First-principles data

With r²SCAN+rVV10, we obtain for Ag2CuAlTe4 (space group I-4) an elastic constant C$_{16}$ of 0.0 GPa.